First-principles data

- GaAl2N3 (P3m1), +2% biaxial strain in the (0001) plane, other dimensions held: PET-OMat-S (machine-learned potential) E_strain 12.49 meV per atom, mean in-plane stress (negative in compression) 8.700 GPa
- MoW2Ru3Ni6 (C2/m): HSE06 V/N 12 Å^3/atom
- MgHgS2 (P3m1): LDA+SOC frequency of the lowest Γ-point optical mode (negative values denote imaginary frequencies) 24.13 cm^-1
- CsRbCaCl4 (I4mm): TASK calculated bandgap 7.4 eV